DFT results

Within DFT-PBE, Cd3Hg3Be5ZnS12 (P31m) is found to have an energy relative to the composition-weighted average of CdHgZn2S4 and CdHgBe2S4 in their P3m1 forms of 0.181 meV/atom.

CdHgBeZnS4 (Cm) was studied in DFT (LDA) (remark: doubtful: it includes the strain energy of another functional's geometry), where its energy relative to the composition-weighted average of CdHgZn2S4 and CdHgBe2S4 in their P3m1 forms equals -3.136 meV/atom.